Simulation summary

BaTiO3/LaScO3 on BaSn0.5Ge0.5O3(001); a dielectric-dependent hybrid + SOC; valence band lineup (BaTiO₃ measured from LaScO₃): 0.269 eV; calculated energy gap of BaTiO₃: 3.14 eV; calculated energy gap of LaScO₃: 6.18 eV
β-In₀.₅Al₀.₅GaO₃/β-Ga₁.₂₅Al₀.₇₅O₃ heterojunction, coherently strained to (010)-oriented β-Ga₂O₃; a dielectric-dependent hybrid + SOC (remark: this method failed a lab check: barrier for holes); valence band lineup (β-In0.5Al0.5GaO3 measured from β-Ga1.25Al0.75O3): 0.212 eV
Bi₀.₅Y₀.₅ScO₃/Sr₀.₅Ba₀.₅TiO₃ heterojunction, coherently strained to (001)-oriented K₀.₅Ag₀.₅NbO₃; a dielectric-dependent hybrid + SOC; valence band lineup (Bi0.5Y0.5ScO3 measured from Sr0.5Ba0.5TiO3): 0.629 eV; calculated energy gap of Bi0.5Y0.5ScO3: 4.19 eV; calculated energy gap of Sr0.5Ba0.5TiO3: 3.27 eV
PbTi₀.₅Sn₀.₅O₃/SrSnO₃ heterojunction, coherently strained to (001)-oriented SrSnO₃; a dielectric-dependent hybrid + SOC; valence band lineup (PbTi0.5Sn0.5O3 measured from SrSnO3): 1.34 eV; calculated energy gap of PbTi0.5Sn0.5O3: 3.15 eV; calculated energy gap of SrSnO₃: 4.28 eV